{"compound": "GeBr4 on unpassivated, bare Cu(111)", "system": "coverage 1.14 per nm², reacted: split into GeBr2 (on Cu) and 2 × Br (on Cu), 2 Br-Ge bonds opened", "method": "vdW-DF2", "shortest bond from adsorbate Ge to surface Cu [Å]": 2.54}